{"compound": "YCuOSe", "space_group": "P4/nmm, tetragonal", "system": "at 7.5 GPa", "method": "HSE06", "calculated minimum direct band gap [eV]": 2.795, "experiment": "YCuOSe (tetragonal, P4/nmm) at ambient pressure: optical gap = 2.58 eV (powder, direct, diffuse reflection)"}